Simulation summary

Within r²SCAN, Ru substituting for Pd in A15 V3Pd [Pm-3n] (1 in 8) is found to have an energy of substitution of -0.85 eV. Within BEEF-vdW, substitutional Ga on the B site (Ga$_\text{B}$) in orthorhombic PdNi$_2$B [Cmcm, orthorhombic] (1 in 6) is found to have an energy of substitution of 0.50 eV. Substitutional P on the N site (P$_\text{N}$) (site 2 of 2) in orthorhombic MgGeN$_2$ [Pna2$_1$, orthorhombic] (1 in 16) was studied in HSE06 (remark: doubtful), where its energy of substitution equals 2.01 eV. Within LDA, V substituting for Ti (site 2 of 2) in CaTi3Bi4 [Fmmm] (1 in 12) (remark: doubtful: it includes the strain energy of another functional's geometry) is found to have an energy of substitution of 1.02 eV.